Calculated properties

We ran r²SCAN on the 193Ir Mössbauer resonance in ZrIr5P (P4/mmm, tetragonal) and found that its mean isomer shift against Ir metal is 0.04 mm/s.